At the PET-OMat-S (machine-learned potential) level, ZrGeSi2O8 in No. 10 ((100) in-plane biaxial strain of +2%) shows a strain energy of 9.459 meV/atom and a mean biaxial stress (tension positive) of 7.700 GPa.